First-principles data

PBEsol predicts that the band of the scissor of NH2 bonded to Si (3 modes per cell) at the reacting site before the step N-H* + Hf(NEtMe)4 → N-Hf(NEtMe)3* + HNEtMe on α-cristobalite SiO2(101) slab bearing 4.9 NH2 per square nanometer of surface (1.6 nm² cell) (remark: not checked against measurements; one of several forms of this termination; rough, from few k-points) has an infrared band strength per cell, summed over the two in-plane axes of 20 km/mol.
r2SCAN+rVV10 gives the band of the symmetric C-H stretch of CH3 bonded to Si (2 modes per cell) at the reacting site after the step SiMe3(NMe2) → SiMe3* + NMe2* on bare AlN(10-10) (0.9 nm² cell) (remark: not checked against measurements; the product may have lower forms) an out-of-plane IR intensity per cell of 18 km/mol.
PBEsol predicts that the band of the Si-Si stretch of SiH3 bonded to Si (one mode per cell) at the reacting site after the step Si2H6(g) → Si2H5* + H* (at the two atoms of one dimer (bare Si and bare Ge)) on Si(001)-(2×1):H surface (termination intact outside the sites involved) (2.4 nm² cell) (remark: not checked against measurements; the product may have lower forms) has an out-of-plane IR intensity per cell of 1.0 km/mol.
r2SCAN+rVV10 predicts that the band of the bend of GaH bonded to three N (mixed with the skeletal bend at NH bonded to three Ga; one mode per cell) at the reacting site before the step H* + H* → H2(g) (at two bonded surface atoms (Ga-H and N-H)) on otherwise clean GaN(10-10) (1.3 nm² cell) (remark: not checked against measurements) has an out-of-plane IR intensity per cell of 5.8 km/mol.
r2SCAN+rVV10 gives the band of the symmetric Si-C stretch of CH3 bonded to Si (one mode per cell) at the reacting site after the step O-H* + SiMe3(NMe2) → O-SiMe3* + HNMe2 on 2×1-reconstructed (100) face of germanium with each row consisting of identically oriented OH–Ge–Ge–H dimers (1.3 nm² cell) (remark: not checked against measurements; this method's intensities are noisy on Si and Ge, and weak ones by twofold or more; the product may have lower forms) an out-of-plane IR intensity per cell of 0.0 km/mol.
PBEsol predicts that the band of the bend of OH bonded to three Zn (the lower in wavenumber of 2 such; one mode per cell) on hydroxylated wurtzite ZnO(0001), with 5.6 bridging OH per nm² (1.1 nm² cell) (remark: not checked against measurements; the slab has an unscreened polarization field; rough, from few k-points) has an infrared band strength per cell, summed over the two in-plane axes of 840 km/mol.
rev-vdW-DF2 predicts that the band of the symmetric C-H stretch of CH3 bonded to Si (3 modes per cell) at the reacting site after the step SiMe3(NMe2) → SiMe3* + NMe2* on bare monoclinic HfO2(-111) (1.3 nm² cell) (remark: not checked against measurements; the product may have lower forms) has an out-of-plane IR intensity per cell of 0.9 km/mol.
PBEsol gives the band of the Si-H stretch of SiH3 bonded to Si (the higher in wavenumber of 2 such; one mode per cell) at the reacting site after the step SiH4(g) → SiH3* + H* (at an atom of a step's edge and the lower terrace's nearest (bare Si and bare C); with very narrow terraces) on otherwise H-covered 4H-SiC(000-1) with bilayer steps (2.6 nm² cell) (remark: not checked against measurements; the product may have lower forms) an out-of-plane IR intensity per cell of 0.4 km/mol.
PBEsol gives the band of the N-H stretch of weakly hydrogen-bonded NH bonded to two Si (one mode per cell) at the reacting site before the step N-HfCl3* + NH3 → N-HfCl2(NH2)* + HCl (earlier: HfCl4 binds at N-H and loses Cl as HCl) on β-Si3N4(0001) (NH2: 6.0 nm⁻², NH: 6.0 nm⁻²) (1.5 nm² cell) (remark: not checked against measurements) an out-of-plane IR intensity per cell of 13 km/mol.
PBEsol gives the band of the skeletal bend at La bonded to five F and three O (mixed with the antisymmetric La-F stretch of F bonded to three La; skeletal bend at La bonded to six F and two O; the lower in wavenumber of 2 such; one mode per cell) on fluorinated hexagonal La2O3(0001), with 15.0 F per nm² (1.2 nm² cell) (remark: not checked against measurements; one of several forms of this termination) an out-of-plane IR intensity per cell of 5.1 km/mol.
PBEsol gives the band of the Mo-Cl stretch of Cl bonded to Mo (2 modes per cell) at the reacting site after the step O-H* + MoCl5 → O-MoCl4* + HCl on hydroxylated α-Al2O3(0001), with 15.3 bridging OH per nm² (1.4 nm² cell) (remark: not checked against measurements; the product may have lower forms; less sure, as it couples to atoms that were held) an out-of-plane IR intensity per cell of 13 km/mol.
PBEsol predicts that the band of the In-F stretch of F bonded to In (one mode per cell) on fluorinated bixbyite In2O3(111), with 10.1 F per nm² (1.8 nm² cell) (remark: not checked against measurements; one of several forms of this termination; noisy force constants) has an out-of-plane IR intensity per cell of 23 km/mol.